Computed values

HSE06 hybrid DFT gives the point defect Ruᵢ in monoclinic HfO₂ (P2₁/c) (overall spin moment 1 μB when the defect charge is +1, 0 μB when it is 0) (remark: the host also self-traps holes; such energies were too low in their lab check) a vertical luminescence energy for valence-band hole capture, initial defect charge 0 of 2.98 eV and a vertical photoionization energy for hole emission from charge state +1 of 4.81 eV.